DFT results

Formula	Case	Functional	Remark	Activation energy of the reverse reaction from the separately adsorbed products [eV]
CCO* → CO* + C* on O-precovered Mo(321) (18.9 O/nm²)	supercell area of 1.11 nm²	r²SCAN+rVV10//rev-vdW-DF2	the same calculation in rev-vdW-DF2 missed its lab check on clean surfaces' barriers; the surface itself rearranges; the layer rearranges into a higher form than its reference, and a lower one may exist; an adsorbed state may be short-lived; the layer has a lower arrangement that the search missed; counts from the reactant's rearranged layer; may include a further rebuilding of the surface	3.69